Calculated properties

GaIn$_2$ScO$_6$ (R3, no. 146) (+3% isotropic strain within the (10$\bar{1}$0) plane) was studied in DFT-PBEsol, where its average volume per atom equals 12.1 A^3/atom.